Within r2SCAN+rVV10, the band of the bend of CH bonded to two C and Hf (mixed with the C-C stretch of CH bonded to two C and Hf; the highest in wavenumber of 5 such; 2 modes per cell) at the reacting site after the step N-H* + HfCp(NMe2)3 → N-Hf(C5H5)(NMe2)2* + HNMe2 on β-Si3N4(0001) with 6.0 NH2/nm² and 6.0 NH/nm² (1.5 nm² cell) (remark: the product may have lower forms) is found to have a share of the named motion in the band of 49 %.
Within r2SCAN+rVV10, the band of the rock of CH3 bonded to C (mixed with the bend of CH bonded to two C and Hf; the higher in wavenumber of 2 such; 3 modes per cell) at the reacting site after the step O-H* + Hf(MeCp)2Me(OMe) → O-Hf(MeCp)2(OMe)* + CH4 on hydroxylated (101) face of α-cristobalite SiO2 with 4.9 OH nm⁻² present as single silanols (1.6 nm² cell) (remark: the product may have lower forms) is found to have a share of the named motion in the band of 50 %.
Within r2SCAN+rVV10, the band of the Si-Si stretch of SiH3 bonded to Si (mixed with the motion of the slab's own bonds; one mode per cell) at the reacting site after the step Si2H6(g) → SiH3* + SiH3* (at neighbouring atoms of two dimers in one row (bare Si and bare Ge)) on Si(001)-2×1 with all other surface sites capped by H (2.4 nm² cell) (remark: the product may have lower forms; less sure, as it couples to atoms that were held) is found to have a share of the named motion in the band of 73 %.